First-principles data

According to DFT-LDA, Sc2SeS2 in Fdd2 (remark: doubtful: it includes the strain energy of another functional's geometry) has an energy of mixing from Sc2S3 and Sc2Se3 in the Fddd structure of 6.551 meV/atom.

At the vdW-DF3-opt2 level, Sc8Se7S5 in C2 (remark: doubtful: it includes the strain energy of another functional's geometry) shows an energy of mixing from Sc2S3 and Sc2Se3 in the Fddd structure of 6.875 meV/atom.